tetragonal TiTaNb in I4mm was studied in PBE, where its crystal density equals 9.98 g/cm^3, its energy relative to competing phases equals 56 meV/atom, its cohesive energy per atom equals 6.75 eV/atom and its electronic density of states at the Fermi level N(EF) equals 2.02 per eV per atom.

rhombohedral Y8As3I8 in R-3m was studied in r2SCAN+rVV10, where its magnetic moment equals 0.00 μ_B/atom.

PtIF in Pc was studied in r2SCAN+rVV10, where its crystal density equals 9.03 g/cm^3, its energy relative to competing phases equals 152 meV/atom and its cohesive energy per atom equals 3.43 eV/atom.

tetragonal ordered Zr0.5Ti0.5O2 in I-42m (no spin) was studied in r²SCAN, where its mean atomic volume equals 10.5 Å^3/atom.

NiF3 in R-3 was studied in PBE+U, where its largest local moment equals 1.72 Bohr magnetons, its volume magnetization μ0M equals 0.25 T and its E(lowest non-FM order) − E(FM) equals 9 meV per magnetic atom.

Within r²SCAN, monoclinic K2NaNbO4 in P2_1/m is found to have a magnetic moment of 0.00 μ_B/atom.

ceria (CeO2) in Fm-3m was studied in PBE, where its magnetic moment equals 0.00 μ_B/atom.

tetragonal cesium silver bismuth iodide in I4/m was studied in r2SCAN+rVV10, where its formation energy from the elements equals -1.00 eV/atom.

monoclinic Cs2Ga2Se5 in C2/c was studied in PBE, where its formation energy from the elements equals -0.89 eV/atom.

Within r2SCAN+rVV10, trigonal K2Ba4S5 in P-3m1 is found to have a crystal density of 3.68 g/cm^3, an energy relative to competing phases of 34 meV/atom and a cohesive energy per atom of 4.47 eV/atom.

Within r²SCAN, tetragonal LiCaYF6 in I4_1/a is found to have a formation energy from the elements of -4.09 eV/atom.

MgBeF4 in P6222 was studied in HSE06, where its calculated Eg^dir equals 9.35 eV.

monoclinic KNi2GeP in P2_1/m was studied in r²SCAN, where its mean atomic volume equals 20.1 Å^3/atom.

Within r2SCAN+rVV10, tetragonal CsRbSe in P4/mmm is found to have a magnetic moment of 0.00 μ_B/atom.

Within r2SCAN+rVV10 fit to orders, Monte Carlo, rhombohedral chromium silicon telluride in R-3 is found to have a Curie temperature from energy mapping of 66 K. In the lab, it shows a Curie temperature of 33 K.

Within AFQMC on cohesion (with the RPA's size correction), RbAlAsH in P3m1 is found to have an AFQMC atomization energy per atom of 2.99 eV/atom and a fraction of the cohesive energy due to electron correlation of 38 %.

K3AlAs2O6 in P-3m1 was studied in HSE06, where its calculated Eg^dir equals 4.93 eV.

Within PBE0, trigonal MnPd2F6 in P-31m is found to have a largest local moment of 4.26 Bohr magnetons, a volume magnetization μ0M of 0.10 T and an E(lowest non-FM order) − E(FM) of -67 meV per magnetic atom.

Within r2SCAN+rVV10, K4CuF5 in R-3m is found to have a magnetic moment of 0.00 μ_B/atom.

orthorhombic Mn2IrPtAl in Cmmm was studied in r²SCAN, where its mean atomic volume equals 14.5 Å^3/atom.

monoclinic HgSe2 in C2/m was studied in optB86b-vdW, where its formation energy from the elements equals 0.01 eV/atom.

Within r2SCAN+rVV10, orthorhombic Na2LiIn2Bi3 in Cmcm is found to have a formation energy from the elements of -0.32 eV/atom.

Hf2SnO6 in Pnnm was studied in r²SCAN, where its formation energy from the elements equals -3.13 eV/atom.

Na2Sr2W3O12 in R32 was studied in HSE06, where its calculated band-gap energy equals 6.20 eV.